First-principles data

scalar-relativistic r²SCAN gives an isolated pair of neutral F and Co atoms (lowest electronic state found, the interaction energy over the bare nuclei's repulsion) (remark: not checked against measurements) a screening function χ at an internuclear separation of 0.125 Å of 0.417, a screening function χ at an internuclear separation of 0.15 Å of 0.361, a screening function χ at an internuclear separation of 0.2 Å of 0.273, a screening function χ at an internuclear separation of 0.25 Å of 0.212, a screening function χ at an internuclear separation of 0.3 Å of 0.170 and a screening function χ at an internuclear separation of 0.35 Å of 0.138.

scalar-relativistic r²SCAN predicts that the technetium–tantalum neutral-atom pair in isolation (lowest state found, φ defined by V(r) = (Z_1Z_2e²/4πε_0r)φ(r)) (remark: not checked against measurements; r2SCAN's free Tc atom has a configuration that isn't the lowest in CCSD(T); lacks spin-orbit coupling, which matters here) has a screening function χ at an internuclear separation of 1.1 Å of 0.00300, a screening function χ at an internuclear separation of 1.2 Å of 0.00189, a screening function χ at an internuclear separation of 1.3 Å of 0.00114, a screening function χ at an internuclear separation of 1.4 Å of 0.000628, a screening function χ at an internuclear separation of 1.5 Å of 0.000284 and a screening function χ at an internuclear separation of 1.6 Å of 5.86e-05.

scalar-relativistic r²SCAN gives an isolated pair of neutral Ne and Hg atoms (lowest electronic state found, the interaction energy over the bare nuclei's repulsion) (remark: not checked against measurements) a screening function χ at an internuclear separation of 0.6 Å of 0.0355, a screening function χ at an internuclear separation of 0.7 Å of 0.0244, a screening function χ at an internuclear separation of 0.8 Å of 0.0171, a screening function χ at an internuclear separation of 0.9 Å of 0.0122, a screening function χ at an internuclear separation of 1 Å of 0.00882 and a screening function χ at an internuclear separation of 1.1 Å of 0.00637.

scalar-relativistic r²SCAN gives the iron–tellurium neutral-atom pair in isolation (lowest state found, φ defined by V(r) = (Z_1Z_2e²/4πε_0r)φ(r)) (remark: not checked against measurements) a screening function χ at an internuclear separation of 0.7 Å of 0.0232, a screening function χ at an internuclear separation of 0.8 Å of 0.0163, a screening function χ at an internuclear separation of 0.9 Å of 0.0117, a screening function χ at an internuclear separation of 1 Å of 0.00833, a screening function χ at an internuclear separation of 1.1 Å of 0.00579 and a screening function χ at an internuclear separation of 1.2 Å of 0.00403.

scalar-relativistic r²SCAN predicts that the argon–iodine neutral-atom pair in isolation (lowest state found, φ defined by V(r) = (Z_1Z_2e²/4πε_0r)φ(r)) (remark: not checked against measurements) has a screening function χ at an internuclear separation of 0.25 Å of 0.180, a screening function χ at an internuclear separation of 0.3 Å of 0.142, a screening function χ at an internuclear separation of 0.35 Å of 0.112, a screening function χ at an internuclear separation of 0.4 Å of 0.0902, a screening function χ at an internuclear separation of 0.45 Å of 0.0739 and a screening function χ at an internuclear separation of 0.5 Å of 0.0618.

scalar-relativistic r²SCAN predicts that the cadmium–tellurium neutral-atom pair in isolation (lowest state found, φ defined by V(r) = (Z_1Z_2e²/4πε_0r)φ(r)) (remark: not checked against measurements) has a screening function χ at an internuclear separation of 0.35 Å of 0.0902, a screening function χ at an internuclear separation of 0.4 Å of 0.0717, a screening function χ at an internuclear separation of 0.45 Å of 0.0586, a screening function χ at an internuclear separation of 0.5 Å of 0.0484, a screening function χ at an internuclear separation of 0.6 Å of 0.0330 and a screening function χ at an internuclear separation of 0.7 Å of 0.0224.

scalar-relativistic r²SCAN gives an isolated pair of neutral O and Cd atoms (lowest electronic state found, the interaction energy over the bare nuclei's repulsion) (remark: not checked against measurements) a screening function χ at an internuclear separation of 0.2 Å of 0.263, a screening function χ at an internuclear separation of 0.25 Å of 0.203, a screening function χ at an internuclear separation of 0.3 Å of 0.159, a screening function χ at an internuclear separation of 0.35 Å of 0.128, a screening function χ at an internuclear separation of 0.4 Å of 0.105 and a screening function χ at an internuclear separation of 0.45 Å of 0.0862.

scalar-relativistic r²SCAN gives the lithium–titanium neutral-atom pair in isolation (lowest state found, φ defined by V(r) = (Z_1Z_2e²/4πε_0r)φ(r)) (remark: not checked against measurements; r2SCAN's free Ti atom has a configuration that isn't the lowest in CCSD(T)) a screening function χ at an internuclear separation of 1.1 Å of 0.0143, a screening function χ at an internuclear separation of 1.2 Å of 0.0102, a screening function χ at an internuclear separation of 1.3 Å of 0.00745, a screening function χ at an internuclear separation of 1.4 Å of 0.00560, a screening function χ at an internuclear separation of 1.5 Å of 0.00429 and a screening function χ at an internuclear separation of 1.6 Å of 0.00326.

scalar-relativistic r²SCAN gives the indium–tellurium neutral-atom pair in isolation (lowest state found, φ defined by V(r) = (Z_1Z_2e²/4πε_0r)φ(r)) (remark: not checked against measurements) a screening function χ at an internuclear separation of 2.4 Å of -0.000163.

scalar-relativistic r²SCAN gives the strontium–tungsten neutral-atom pair in isolation (lowest state found, φ defined by V(r) = (Z_1Z_2e²/4πε_0r)φ(r)) (remark: not checked against measurements; lacks spin-orbit coupling, which matters here) a screening function χ at an internuclear separation of 1.8 Å of 0.000285, a screening function χ at an internuclear separation of 2 Å of 0.000137, a screening function χ at an internuclear separation of 2.2 Å of 5.37e-05, a screening function χ at an internuclear separation of 2.4 Å of 1.08e-05, a screening function χ at an internuclear separation of 2.6 Å of -2.9e-05 and a screening function χ at an internuclear separation of 2.8 Å of -6e-05.

scalar-relativistic r²SCAN predicts that the silicon–tungsten neutral-atom pair in isolation (lowest state found, φ defined by V(r) = (Z_1Z_2e²/4πε_0r)φ(r)) (remark: not checked against measurements; lacks spin-orbit coupling, which matters here) has a screening function χ at an internuclear separation of 0.9 Å of 0.0112, a screening function χ at an internuclear separation of 1 Å of 0.00788, a screening function χ at an internuclear separation of 1.1 Å of 0.00548, a screening function χ at an internuclear separation of 1.2 Å of 0.00382, a screening function χ at an internuclear separation of 1.3 Å of 0.00260 and a screening function χ at an internuclear separation of 1.4 Å of 0.00172.

scalar-relativistic r²SCAN predicts that the zinc–osmium neutral-atom pair in isolation (lowest state found, φ defined by V(r) = (Z_1Z_2e²/4πε_0r)φ(r)) (remark: not checked against measurements; lacks spin-orbit coupling, which matters here) has a screening function χ at an internuclear separation of 1.6 Å of 0.000508, a screening function χ at an internuclear separation of 1.8 Å of 0.000192, a screening function χ at an internuclear separation of 2 Å of 2.52e-05, a screening function χ at an internuclear separation of 2.2 Å of -4.76e-05 and a screening function χ at an internuclear separation of 2.4 Å of -6.9e-05.

scalar-relativistic r²SCAN predicts that the boron–bismuth neutral-atom pair in isolation (lowest state found, φ defined by V(r) = (Z_1Z_2e²/4πε_0r)φ(r)) (remark: not checked against measurements) has a screening function χ at an internuclear separation of 0.5 Å of 0.0594, a screening function χ at an internuclear separation of 0.6 Å of 0.0408 and a screening function χ at an internuclear separation of 0.7 Å of 0.0282.

scalar-relativistic r²SCAN gives the nitrogen–mercury neutral-atom pair in isolation (lowest state found, φ defined by V(r) = (Z_1Z_2e²/4πε_0r)φ(r)) (remark: not checked against measurements) a screening function χ at an internuclear separation of 1.8 Å of 0.000272, a screening function χ at an internuclear separation of 2 Å of 7.83e-05, a screening function χ at an internuclear separation of 2.2 Å of 7.92e-06 and a screening function χ at an internuclear separation of 2.4 Å of -1.32e-05.

scalar-relativistic r²SCAN gives the xenon–tantalum neutral-atom pair in isolation (lowest state found, φ defined by V(r) = (Z_1Z_2e²/4πε_0r)φ(r)) (remark: not checked against measurements; lacks spin-orbit coupling, which matters here) a screening function χ at an internuclear separation of 3.25 Å of 2.46e-06 and a screening function χ at an internuclear separation of 3.5 Å of 5.08e-07.

scalar-relativistic r²SCAN gives the germanium–tin neutral-atom pair in isolation (lowest state found, φ defined by V(r) = (Z_1Z_2e²/4πε_0r)φ(r)) (remark: not checked against measurements) a screening function χ at an internuclear separation of 0.3 Å of 0.126, a screening function χ at an internuclear separation of 0.35 Å of 0.0993, a screening function χ at an internuclear separation of 0.4 Å of 0.0801, a screening function χ at an internuclear separation of 0.45 Å of 0.0639, a screening function χ at an internuclear separation of 0.5 Å of 0.0506 and a screening function χ at an internuclear separation of 0.6 Å of 0.0334.

scalar-relativistic r²SCAN gives the argon–calcium neutral-atom pair in isolation (lowest state found, φ defined by V(r) = (Z_1Z_2e²/4πε_0r)φ(r)) (remark: not checked against measurements) a screening function χ at an internuclear separation of 1.1 Å of 0.0140, a screening function χ at an internuclear separation of 1.2 Å of 0.0110, a screening function χ at an internuclear separation of 1.3 Å of 0.00854, a screening function χ at an internuclear separation of 1.4 Å of 0.00660, a screening function χ at an internuclear separation of 1.5 Å of 0.00506 and a screening function χ at an internuclear separation of 1.6 Å of 0.00383.

scalar-relativistic r²SCAN predicts that the calcium–lanthanum neutral-atom pair in isolation (lowest state found, φ defined by V(r) = (Z_1Z_2e²/4πε_0r)φ(r)) (remark: not checked against measurements; r2SCAN's free La atom has a configuration that isn't the lowest in CCSD(T)) has a screening function χ at an internuclear separation of 1.6 Å of 0.00183, a screening function χ at an internuclear separation of 1.8 Å of 0.000962, a screening function χ at an internuclear separation of 2 Å of 0.000462, a screening function χ at an internuclear separation of 2.2 Å of 0.000197, a screening function χ at an internuclear separation of 2.4 Å of 5.72e-05 and a screening function χ at an internuclear separation of 2.6 Å of -4.14e-05.

scalar-relativistic r²SCAN gives the chlorine–hafnium neutral-atom pair in isolation (lowest state found, φ defined by V(r) = (Z_1Z_2e²/4πε_0r)φ(r)) (remark: not checked against measurements) a screening function χ at an internuclear separation of 0.7 Å of 0.0212, a screening function χ at an internuclear separation of 0.8 Å of 0.0149 and a screening function χ at an internuclear separation of 0.9 Å of 0.0104.

scalar-relativistic r²SCAN predicts that the phosphorus–silver neutral-atom pair in isolation (lowest state found, φ defined by V(r) = (Z_1Z_2e²/4πε_0r)φ(r)) (remark: not checked against measurements) has a screening function χ at an internuclear separation of 0.25 Å of 0.188, a screening function χ at an internuclear separation of 0.3 Å of 0.149, a screening function χ at an internuclear separation of 0.35 Å of 0.121, a screening function χ at an internuclear separation of 0.4 Å of 0.0972, a screening function χ at an internuclear separation of 0.45 Å of 0.0783 and a screening function χ at an internuclear separation of 0.5 Å of 0.0640.

scalar-relativistic r²SCAN predicts that the sodium–tin neutral-atom pair in isolation (lowest state found, φ defined by V(r) = (Z_1Z_2e²/4πε_0r)φ(r)) (remark: not checked against measurements) has a screening function χ at an internuclear separation of 0.6 Å of 0.0460, a screening function χ at an internuclear separation of 0.7 Å of 0.0329, a screening function χ at an internuclear separation of 0.8 Å of 0.0243, a screening function χ at an internuclear separation of 0.9 Å of 0.0176, a screening function χ at an internuclear separation of 1 Å of 0.0123 and a screening function χ at an internuclear separation of 1.1 Å of 0.00861.

scalar-relativistic r²SCAN gives the potassium–lutetium neutral-atom pair in isolation (lowest state found, φ defined by V(r) = (Z_1Z_2e²/4πε_0r)φ(r)) (remark: not checked against measurements) a screening function χ at an internuclear separation of 0.7 Å of 0.0207, a screening function χ at an internuclear separation of 0.8 Å of 0.0144, a screening function χ at an internuclear separation of 0.9 Å of 0.0101, a screening function χ at an internuclear separation of 1 Å of 0.00722, a screening function χ at an internuclear separation of 1.1 Å of 0.00523 and a screening function χ at an internuclear separation of 1.2 Å of 0.00385.

scalar-relativistic r²SCAN predicts that the zirconium–bismuth neutral-atom pair in isolation (lowest state found, φ defined by V(r) = (Z_1Z_2e²/4πε_0r)φ(r)) (remark: not checked against measurements; r2SCAN's free Zr atom has a configuration that isn't the lowest in CCSD(T); lacks spin-orbit coupling, which matters here) has a screening function χ at an internuclear separation of 1.8 Å of 0.000455, a screening function χ at an internuclear separation of 2 Å of 0.000167, a screening function χ at an internuclear separation of 2.2 Å of 1.78e-07 and a screening function χ at an internuclear separation of 2.4 Å of -8.26e-05.

scalar-relativistic r²SCAN gives the krypton–cesium neutral-atom pair in isolation (lowest state found, φ defined by V(r) = (Z_1Z_2e²/4πε_0r)φ(r)) (remark: not checked against measurements) a screening function χ at an internuclear separation of 1.3 Å of 0.00426, a screening function χ at an internuclear separation of 1.4 Å of 0.00335, a screening function χ at an internuclear separation of 1.5 Å of 0.00265, a screening function χ at an internuclear separation of 1.6 Å of 0.00209, a screening function χ at an internuclear separation of 1.8 Å of 0.00129 and a screening function χ at an internuclear separation of 2 Å of 0.000790.

scalar-relativistic r²SCAN predicts that an isolated pair of neutral P and Mn atoms (lowest electronic state found, the interaction energy over the bare nuclei's repulsion) (remark: not checked against measurements) has a screening function χ at an internuclear separation of 1.1 Å of 0.00771, a screening function χ at an internuclear separation of 1.2 Å of 0.00534, a screening function χ at an internuclear separation of 1.3 Å of 0.00359, a screening function χ at an internuclear separation of 1.4 Å of 0.00226, a screening function χ at an internuclear separation of 1.5 Å of 0.00128 and a screening function χ at an internuclear separation of 1.6 Å of 0.000547.

scalar-relativistic r²SCAN gives an isolated pair of neutral B and N atoms (lowest electronic state found, the interaction energy over the bare nuclei's repulsion) (remark: not checked against measurements) a screening function χ at an internuclear separation of 0.05 Å of 0.731, a screening function χ at an internuclear separation of 0.07 Å of 0.658, a screening function χ at an internuclear separation of 0.1 Å of 0.569, a screening function χ at an internuclear separation of 0.125 Å of 0.507, a screening function χ at an internuclear separation of 0.15 Å of 0.451 and a screening function χ at an internuclear separation of 0.2 Å of 0.355.

scalar-relativistic r²SCAN gives the nitrogen–chromium neutral-atom pair in isolation (lowest state found, φ defined by V(r) = (Z_1Z_2e²/4πε_0r)φ(r)) (remark: not checked against measurements) a screening function χ at an internuclear separation of 0.35 Å of 0.145, a screening function χ at an internuclear separation of 0.4 Å of 0.119, a screening function χ at an internuclear separation of 0.45 Å of 0.0983, a screening function χ at an internuclear separation of 0.5 Å of 0.0798, a screening function χ at an internuclear separation of 0.6 Å of 0.0509 and a screening function χ at an internuclear separation of 0.7 Å of 0.0315.

scalar-relativistic r²SCAN predicts that an isolated pair of neutral Ag and I atoms (lowest electronic state found, the interaction energy over the bare nuclei's repulsion) (remark: not checked against measurements) has a screening function χ at an internuclear separation of 0.35 Å of 0.0900, a screening function χ at an internuclear separation of 0.4 Å of 0.0715, a screening function χ at an internuclear separation of 0.45 Å of 0.0583, a screening function χ at an internuclear separation of 0.5 Å of 0.0482, a screening function χ at an internuclear separation of 0.6 Å of 0.0328 and a screening function χ at an internuclear separation of 0.7 Å of 0.0222.

scalar-relativistic r²SCAN gives the potassium–indium neutral-atom pair in isolation (lowest state found, φ defined by V(r) = (Z_1Z_2e²/4πε_0r)φ(r)) (remark: not checked against measurements) a screening function χ at an internuclear separation of 0.6 Å of 0.0436, a screening function χ at an internuclear separation of 0.7 Å of 0.0298, a screening function χ at an internuclear separation of 0.8 Å of 0.0207, a screening function χ at an internuclear separation of 0.9 Å of 0.0148, a screening function χ at an internuclear separation of 1 Å of 0.0110 and a screening function χ at an internuclear separation of 1.1 Å of 0.00822.

scalar-relativistic r²SCAN gives the sodium–iron neutral-atom pair in isolation (lowest state found, φ defined by V(r) = (Z_1Z_2e²/4πε_0r)φ(r)) (remark: not checked against measurements) a screening function χ at an internuclear separation of 0.15 Å of 0.358, a screening function χ at an internuclear separation of 0.2 Å of 0.271, a screening function χ at an internuclear separation of 0.25 Å of 0.213, a screening function χ at an internuclear separation of 0.3 Å of 0.173, a screening function χ at an internuclear separation of 0.35 Å of 0.138 and a screening function χ at an internuclear separation of 0.4 Å of 0.108.

scalar-relativistic r²SCAN gives the zirconium–barium neutral-atom pair in isolation (lowest state found, φ defined by V(r) = (Z_1Z_2e²/4πε_0r)φ(r)) (remark: not checked against measurements; r2SCAN's free Zr atom has a configuration that isn't the lowest in CCSD(T)) a screening function χ at an internuclear separation of 1.1 Å of 0.00630, a screening function χ at an internuclear separation of 1.2 Å of 0.00467, a screening function χ at an internuclear separation of 1.3 Å of 0.00345, a screening function χ at an internuclear separation of 1.4 Å of 0.00251, a screening function χ at an internuclear separation of 1.5 Å of 0.00180 and a screening function χ at an internuclear separation of 1.6 Å of 0.00128.

scalar-relativistic r²SCAN gives the bromine–bismuth neutral-atom pair in isolation (lowest state found, φ defined by V(r) = (Z_1Z_2e²/4πε_0r)φ(r)) (remark: not checked against measurements) a screening function χ at an internuclear separation of 0.8 Å of 0.0129, a screening function χ at an internuclear separation of 0.9 Å of 0.00896 and a screening function χ at an internuclear separation of 1 Å of 0.00630.